Crystal & Space group & Case & Theory & Work function Φ [eV] \\
\hline
Ca$_{5}$Au$_{2}$ & C2/c, No. 15 & (312) face & r2SCAN & 2.85 \\